With r2SCAN meta-GGA, we obtain for AlGa4N3P2 [C2, #5] an a-axis length of 10.80 Å, a b-axis lattice constant of 4.882 Å and a cell parameter along the c axis of 7.630 Å.

With DFT (PBEsol), we obtain for Pb substituting for Cu in CuCdAlTe3 [Cm] (1 in 6) (remark: doubtful) a substitution energy E_sub of 1.30 eV.

With r2SCAN meta-GGA, we obtain for Zn3LaSi [I4mm, #107] an a-axis length of 4.198 Å and a cell parameter along the c axis of 10.64 Å.

With BEEF-vdW, we obtain for calcium at the magnesium position (Ca_Mg) (site 3 of 3) in ordered Mg0.375Zn0.625O [R3m, #160] (1/9 substitution) (remark: doubtful: it includes the strain energy of another functional's geometry) a substitution energy E_sub of 0.04 eV.

Calculations on phosphorus at the nitrogen position (P_N) in InZr3N [Cmcm, #63] (1/6 substitution) with MACE-MPA-0 (machine-learned potential) yield a substitution energy E_sub of 1.44 eV.

Calculations on the (11-20) surface of Li2BaCaP2 [P-3m1] (4.4 Å film) with sX-LDA yield a CBM depth below vacuum of 2.48 eV.

With PET-OMat-S (machine-learned potential), we obtain for CsHSe [R3m, #160] a bulk modulus K of 8 GPa.

With r2SCAN meta-GGA, we obtain for the (11-20) surface of KNaHg2Br6 [R-3] (3.6 Å film) a mean NN distance of 2.623 Å, an extent of the slab's atomic coordinates along the surface normal of 2.629 Å and a minimum interatomic distance of 2.465 Å.

Calculations on the CuCo (11-20) surface [R-3m, #166] (slab thickness = 7.4 Å) with rev-vdW-DF2 yield a density of states within about 0.2 eV of the Fermi energy of 0.784 states/eV per atom, a spin polarization near EF of -51.38 % and a maximum site-projected spin moment of 1.794 μB.

Calculations on the Ga4NP2As (11-20) surface [P3m1, #156] (slab thickness = 3.7 Å) with DFT-LDA yield a CBM depth below vacuum of 3.54 eV.

Calculations on the NiPtFe2 (1 0 0) surface [I4/mmm, #139] (slab thickness = 5.5 Å) with r2SCAN meta-GGA yield a density of states within about 0.2 eV of the Fermi energy of 0.903 states/eV per atom, a spin polarization near EF of -66.60 % and a maximum site-projected spin moment of 3.361 μB.

Calculations on a (110)-oriented film of Ag5Ba3 (≈9 Å thick, Ba → La substitution at the outermost Ba sites) with AM05 yield a density of states within about 0.2 eV of the Fermi energy of 0.690 states/eV per atom.

Calculations on Mg4TeSeCl4 [C2/m, #12] with rev-vdW-DF2 yield a mean atomic volume of 23.1 Å3/atom.

With PET-MAD-S 1.6 (machine-learned potential), we obtain for a neutral platinum vacancy (V_Pt) (next to 2 Si) in Pt5Y2Si2 [P4/mmm, #123] (relative to the pure elements, supercell of 36 atoms) a formation enthalpy of 1.89 eV.

Calculations on the Zn2Zr4S (1 0 0) surface [C2/m, #12] (slab thickness = 8.9 Å) with vdW-DF3-opt2 yield a work function φ of 3.89 eV.

Calculations on Ti5W [Cmmm] with HISS yield a density of states within about 0.4 eV of the Fermi energy of 0.703 states/eV per atom.